DFT results

Task: estimate the transition-state theory on r²SCAN+rVV10 result for an isolated Au adatom at the B-type step (triangular microfacet) on Re(0001) (remark: this method missed its lab check on barriers; only a scale, as the barrier is under 3 kT).
Answer: rate per path of descending the step by a hop (100 °C) 4.4e+10 s⁻¹, rate per path of descending the step by a hop (250 °C) 9.6e+10 s⁻¹ and rate per path of descending the step by a hop (400 °C) 1.5e+11 s⁻¹

Task: estimate the harmonic transition-state theory on optB88-vdW//rev-vdW-DF2 result for the reaction Ru(hfac)2(CO)2* → Ru(CF3C(O)CC(CF3)O)(hfac)(CO)2* + H* on Ru(0001) precovered with 3.8 NH per nm² (1.59 nm² cell, hfac: hexafluoroacetylacetonate) (remark: the same calculation in rev-vdW-DF2 missed its lab check on clean surfaces' barriers; may be too fast, as any rise to the separated fragments isn't counted).
Answer: log10 of the forward rate constant in s⁻¹ (200 °C) 4.3, log10 of the forward rate constant in s⁻¹ (300 °C) 5.8 and log10 of the forward rate constant in s⁻¹ (400 °C) 6.8

Task: estimate the HSE06 result for F on O's site next to a vacancy of Ga in beta-Ga2O3 (space group C2/m) (on the Ga site with 4 O neighbours at a mean 1.84 Å and the O site with 3 Ga neighbours at a mean 1.91 Å, net spin 3 μB at charge +1 and 2 μB at charge 0, in a metastable form at charge +1).
Answer: mass-weighted displacement ΔQ between the charge states (+1/0) 2.69 amu^½ Å and largest displacement of an atom between the charge states (+1/0) 0.23 Å

Q: What does r2SCAN give for an O atom (neighbours Ga at 1.79 Å (which has 3 O), In at 2.08 Å (5 O), In at 2.13 Å (6 O); 3.31 Å from the defect) at an O vacancy holding one H (charge 0; as H on metal; the missing O was bonded to 1 In, 1 Ga and 2 Zn; nearest metals Ga at 2.0 Å, In at 2.1 Å, Zn at 2.1 Å, Ga at 2.9 Å and Zn at 3.3 Å) in amorphous InGaZnO4 (cooled at 3 K/ps) (remark: not checked against measurements; a learned potential made the glass; this form is never the stable one in HSE06)?
A: The isotropic ¹⁷O hyperfine coupling is -31.5 MHz, the principal ¹⁷O hyperfine value (smallest in size) is -21.3 MHz, the principal ¹⁷O hyperfine value (middle in size) is -21.5 MHz and the principal ¹⁷O hyperfine value (largest in size) is -51.7 MHz.

Q: What does HSE06-D3//r²SCAN+rVV10 give for N2O adsorbed on GaN(0001), with OH on three in four of the top Ga atoms and H2O on the rest (coverage 0.95 per nm², intact) (remark: not checked against measurements; the slab has an unscreened polarization field; the surface is metastable, as it has a lower form)?
A: The adsorption energy (negative if bound) is -0.25 eV.

Q: What does r2SCAN give for the 13 O atoms (those within 4 Å of the defect) at an O vacancy holding one H (charge -1; as H on metal; the missing O was bonded to 1 In, 1 Ga and 1 Zn; nearest metals Ga at 1.8 Å, Zn at 1.9 Å, Zn at 2.5 Å, In at 2.7 Å and Ga at 3.6 Å) in a-InGaZnO (In:Ga:Zn = 2:1:2) (remark: not checked against measurements; a learned potential made the glass; it may ionize in a larger cell; metals trap two of the electrons, and in HSE06 such forms are almost never as stable as charge +1; without the cell's charged background, about 0.2 eV higher per unit of positive charge)?
A: The mean initial-state O 1s binding-energy shift (relative to the same atoms without the defect) is -0.23 eV.

Q: What does RPBE on rescaled r²SCAN geometries give for He trapped at a vacancy of Ir in IrSi (space group Pnma) (He next to 6 Si and 4 Ir, including the vacancy's formation, He taken from He gas, removed Ir referred to the pure element) (remark: not checked against measurements)?
A: The solution energy (without zero-point energy) is 3.31 eV and the solution energy (with zero-point energy from r2SCAN) is 3.41 eV.

Task: estimate the r²SCAN+rVV10 result for the etch step (*Si)(*SiH)2Si(OCH3) + H2O(g) → (*Si)(*SiH)Si(OCH3)(OH) + *SiH2 (H2O breaking the Si-Si chain bond) on Si(110), with one H on each top Si atom (1.25 nm² cell).
Answer: length of the new Si-O bond in the product 1.66 Å and length of the new Si-H bond in the product 1.49 Å

Q: What does PBEsol give for diffusion of niobium along the Σ3 (112)[11̄0] symmetrical tilt grain boundary in body-centered cubic molybdenum (remark: the same calculation in r2SCAN missed its lab check)?
A: The segregation energy from its most stable site in bulk Mo (negative if bound) is 0.05 eV.

Q: What does RPBE give for diffusion of the W self-interstitial along the coincidence interface of tetragonal WSi2(110) with Ta-terminated WC-type TaN(0001) (domain-matched at 4:9 surface unit cells, 0.2° twist, TaN carrying strains of 3.1% and 2.3%) (remark: the same calculation in r2SCAN missed its lab check; an idealized interface; may depend on the cell's width; the defect's lowest form includes an antisite, and might come apart)?
A: The segregation energy from the same defect in bulk WSi2 (negative if bound) is -4.30 eV.

Q: What does RPBE give for a single Pd adatom at a close-packed step of Nb(110) (remark: the same calculation in r2SCAN+rVV10 missed its lab check on metal adatoms; the slab's magnetism may be an artefact)?
A: The adsorption energy at the step's foot, from the free atom (negative if bound) is -4.329 eV.

Q: What does ωB97M-V/C-PCM//B3LYP-D4 give for the reaction in which H₂O₂ oxidizes the Si-Si bond of the silicon model cluster SiH₂(SiH₃)-SiH₃ in water (1 extra explicit H2O, etchant concentration 1 mol/L, multi-step oxidative route) (remark: this method missed its lab check)?
A: The Gibbs energy of the reactant complex relative to the separated reactants (25 °C) is 32.0 kJ/mol, the Gibbs energy of the first transition state relative to the separated reactants (Si-O forms, 25 °C) is 149.4 kJ/mol, the Gibbs energy of the intermediate relative to the separated reactants (with the bond whole, 25 °C) is 144.6 kJ/mol, the Gibbs energy of the second transition state relative to the separated reactants (Si-O forms, Si-Si breaks and O-O breaks, 25 °C) is 147.1 kJ/mol and the Gibbs energy of the product complex relative to the separated reactants (25 °C) is -464.9 kJ/mol.